First-principles data

| Crystal | Symmetry | System | Functional | Remark | Energy of formation [eV] |
|---|---|---|---|---|---|
| Mo$_{4}$STe$_{7}$ | P1 | neutral Te vacancy (site 7 of 7), pure-element reservoirs, 24-atom supercell | MACE-MPA-0 (machine-learned potential) | doubtful: it includes the strain energy of another functional's geometry | 2.03 |
| Fe$_{5}$Ge | P$\bar{3}$m1 | neutral Fe vacancy (next to 11 Fe and 3 Ge), Fe-rich case, periodic cell with 36 atoms | r2SCAN | - | 0.99 |
| NbW2Mo2S10 | - | neutral S vacancy (next to 2 Mo and 1 W) in a sheet, 30-atom cell, from the pure elements | PBEsol | - | 2.97 |
| FOP | P2$_{1}$ | neutral O vacancy, pure-element reservoirs, 36-atom supercell | r²SCAN+D4 | doubtful: it includes the strain energy of another functional's geometry | 4.11 |
| BaGa3Si | I4mm | neutral Ga vacancy (5-fold site), 45-atom cell, from the pure elements | BEEF-vdW | doubtful: it includes the strain energy of another functional's geometry | 0.94 |
| MoNb$_{2}$Se$_{8}$W | P3m1 | neutral Se vacancy (site 4 of 8), pure-element reservoirs, 36-atom supercell | HSE06 | doubtful: it includes the strain energy of another functional's geometry | 3.65 |
| As$_{4}$PSe$_{3}$Y$_{8}$ | R$\bar{3}$m | neutral As interstitial, pure-element reservoirs, 32-atom supercell | PET-OMAD-S (machine-learned potential) | - | 3.26 |
| AgMo$_{7}$ | P4/mmm | neutral Ag vacancy, Mo-rich case, periodic cell with 32 atoms | SevenNet-0 (machine-learned potential) | - | 2.27 |
| Cu$_{6}$O$_{8}$Sn | Fm$\bar{3}$m | neutral Cu interstitial, pure-element reservoirs, 30-atom supercell | r2SCAN | - | 2.03 |
| Li3SbNi2O6 | C2/m | neutral Ni vacancy, 36-atom cell, from the pure elements | r²SCAN+rVV10 | doubtful: it includes the strain energy of another functional's geometry | 3.01 |
| CsHgRbSn | Amm2 | neutral Hg interstitial, pure-element reservoirs, 32-atom supercell | PBEsol | - | 0.35 |
| Sc4InAl2N7 | Cm | neutral Sc vacancy (site 2 of 4), 42-atom cell, from the pure elements | PBEsol | - | 9.01 |
| Ge$_{2}$O$_{6}$SnZn | R3 | neutral F in an interstitial position, pure-element reservoirs, 40-atom supercell | PBEsol | - | -1.60 |
| Hf$_{5}$N$_{2}$Zr$_{3}$ | C2/c | neutral O in an interstitial position, pure-element reservoirs, 40-atom supercell | MACE-MPA-0 (machine-learned potential) | - | -5.10 |
| Cl$_{3}$MoO | C2 | neutral O vacancy, pure-element reservoirs, 30-atom supercell | rVV10 | - | 3.69 |
| InSe$_{2}$Y | R3m | neutral O in an interstitial position, pure-element reservoirs, 28-atom supercell | HSE06 | doubtful: it includes the strain energy of another functional's geometry | -2.26 |